Simulation summary

Calculations on P on Si's site next to interstitial O in alpha-quartz SiO2 [P3221] (charge +1, atom: O with 1 O at 1.47 Å and 1 P at 1.58 Å, part of the defect) with HSE06 ΔSCF on r2SCAN geometries (remark: such values missed their lab check) yield a ΔBE(O 1s) vs. defect-free bulk of 3.43 eV.
Calculations on a Ga atom (neighbours O at 1.83, 1.83 and 1.86 Å; H at 1.67 Å; nearest metal In at 3.03 Å; 1.67 Å from the defect) at an O vacancy holding two H (charge +2; as one H on metal and a hydroxyl; the missing O was bonded to 2 In, 1 Ga and 1 Zn; nearest metals Ga at 1.7 Å, Zn at 2.0 Å, In at 2.6 Å, In at 2.9 Å and Ga at 3.1 Å) in amorphous InGaZnO4 of low density (5.53 g/cm³) with LAK on r2SCAN geometries (remark: such values missed their lab check; a learned potential made the glass) yield a gallium-71 quadrupolar coupling C_Q of -15.5 MHz and an EFG tensor asymmetry of 0.62.
With PBEsol on HSE06 geometries, we obtain for F on O's site next to N on O's site in monoclinic HfO2 [P21/c] (charge +1, spin 1/2, on the O site with 3 Hf at a mean 2.08 Å and the O site with 3 Hf at a mean 2.08 Å, about C1 symmetry, nucleus: F with 3 Hf at 2.17 to 2.28 Å and 1 O at 2.48 Å, part of the defect, 2.76 Å from the atom with the most spin) (remark: this charge is never the stable one) an integrated spin magnetization in the atom's Voronoi volume of 0.008 electrons.
Calculations on the reaction RuCp2* + O* → Ru(cyclo[CCHCHCHCH])(Cp)* + OH* on Ru(0001) precovered with 10.1 O per nm² (surface cell area 1.59 nm²) with rev-vdW-DF2 (remark: this method missed its lab check on clean surfaces' barriers; the clean surface was searched harder than the layer; it binds differently on the clean surface; the clean surface's cell may differ in width) yield a transition-state energy relative to that on the clean surface, both referenced to the gas phase of 1.46 eV.